DFT results

| Compound | Case | Theory | Remark | Result |
|---|---|---|---|---|
| an O vacancy near the interface of amorphous Al2O3 on amorphous InGaZnO4 | 0.4 Å into the amorphous Al2O3 from interface 2 | DFT (r2SCAN) | one site in one model; one charge is only metastable; the defect moves or rebonds away from this site; an unsure charge correction; a lower structure may be missing; the same calculation in HSE06 missed its lab check | E(+2/+1) − E_V, with E_V of amorphous InGaZnO4 4.21 eV |
| N on the O site near the a-SiO2/a-InGaZnO4 heterointerface (interface model 2) | at a depth of 3.5 Å in amorphous InGaZnO4 from interface 2 | hybrid DFT (HSE06) | one site in one model; a metastable level; the glass itself may hold the carrier; includes a wider rearrangement of the stack; an unsure charge correction; its depth differs with its charge; this method missed its lab check | E(+4/+3) − E_V, with E_V of amorphous InGaZnO4 0.80 eV |